DFT results

gaseous Mg(OEt), name: ethoxomagnesium; binary-encounter-Bethe (BEB) theory on Hartree-Fock orbitals with an ωB97M-V threshold (remark: not checked against measurements); Maxwellian EII rate coefficient at kT_e = 2 eV: 8.9e-16 m³/s; Maxwellian EII rate coefficient at kT_e = 3 eV: 4.5e-15 m³/s; Maxwellian EII rate coefficient at kT_e = 5 eV: 2.1e-14 m³/s; Maxwellian EII rate coefficient at kT_e = 10 eV: 8.5e-14 m³/s
gaseous PdMe, name: methylpalladium; binary-encounter-Bethe (BEB) theory on Hartree-Fock orbitals with an ωB97M-V threshold (remark: not checked against measurements; Hartree-Fock's electronic state may differ from DFT's); Maxwellian EII rate coefficient at kT_e = 2 eV: 4.1e-16 m³/s; Maxwellian EII rate coefficient at kT_e = 3 eV: 2.7e-15 m³/s; Maxwellian EII rate coefficient at kT_e = 5 eV: 1.5e-14 m³/s; Maxwellian EII rate coefficient at kT_e = 10 eV: 7e-14 m³/s
gaseous Ti(NCO)4, name: tetrakis(isocyanato)titanium; binary-encounter-Bethe (BEB) theory on Hartree-Fock orbitals with an ωB97M-V threshold (remark: not checked against measurements; Hartree-Fock's electronic state may differ from DFT's); Maxwellian EII rate coefficient at kT_e = 2 eV: 1.9e-16 m³/s; Maxwellian EII rate coefficient at kT_e = 3 eV: 1.9e-15 m³/s; Maxwellian EII rate coefficient at kT_e = 5 eV: 1.5e-14 m³/s; Maxwellian EII rate coefficient at kT_e = 10 eV: 9.5e-14 m³/s
gaseous ZrF3(NMe2), name: (dimethylamido)trifluorozirconium; binary-encounter-Bethe (BEB) theory on Hartree-Fock orbitals with an ωB97M-V threshold (remark: not checked against measurements; Hartree-Fock's electronic state may differ from DFT's); Maxwellian EII rate coefficient at kT_e = 2 eV: 2.1e-16 m³/s; Maxwellian EII rate coefficient at kT_e = 3 eV: 1.6e-15 m³/s; Maxwellian EII rate coefficient at kT_e = 5 eV: 1.1e-14 m³/s; Maxwellian EII rate coefficient at kT_e = 10 eV: 6.9e-14 m³/s
gaseous Ni(MeCp)H, name: hydrido(methylcyclopentadienyl)nickel; binary-encounter-Bethe (BEB) theory on Hartree-Fock orbitals with an ωB97M-V threshold (remark: not checked against measurements; its ionization threshold is unsure; Hartree-Fock's electronic state may differ from DFT's); Maxwellian EII rate coefficient at kT_e = 2 eV: 6.4e-16 m³/s; Maxwellian EII rate coefficient at kT_e = 3 eV: 4.2e-15 m³/s; Maxwellian EII rate coefficient at kT_e = 5 eV: 2.3e-14 m³/s; Maxwellian EII rate coefficient at kT_e = 10 eV: 1.1e-13 m³/s
gaseous OtBu, name: tert-butoxyl radical; binary-encounter-Bethe (BEB) theory on Hartree-Fock orbitals with an ωB97M-V threshold (remark: not checked against measurements); Maxwellian EII rate coefficient at kT_e = 2 eV: 1.1e-16 m³/s; Maxwellian EII rate coefficient at kT_e = 3 eV: 1.2e-15 m³/s; Maxwellian EII rate coefficient at kT_e = 5 eV: 1e-14 m³/s; Maxwellian EII rate coefficient at kT_e = 10 eV: 6.5e-14 m³/s
gaseous TiCl3(NC4H8), name: trichloro(pyrrolidino)titanium; binary-encounter-Bethe (BEB) theory on Hartree-Fock orbitals with an ωB97M-V threshold (remark: not checked against measurements; Hartree-Fock's electronic state may differ from DFT's); Maxwellian EII rate coefficient at kT_e = 2 eV: 3.7e-16 m³/s; Maxwellian EII rate coefficient at kT_e = 3 eV: 3.5e-15 m³/s; Maxwellian EII rate coefficient at kT_e = 5 eV: 2.6e-14 m³/s; Maxwellian EII rate coefficient at kT_e = 10 eV: 1.5e-13 m³/s
gaseous WO2Me, name: methyldioxotungsten; binary-encounter-Bethe (BEB) theory on Hartree-Fock orbitals with an ωB97M-V threshold (remark: not checked against measurements; Hartree-Fock's electronic state may differ from DFT's); Maxwellian EII rate coefficient at kT_e = 2 eV: 1.4e-16 m³/s; Maxwellian EII rate coefficient at kT_e = 3 eV: 1.3e-15 m³/s; Maxwellian EII rate coefficient at kT_e = 5 eV: 9.6e-15 m³/s; Maxwellian EII rate coefficient at kT_e = 10 eV: 5.6e-14 m³/s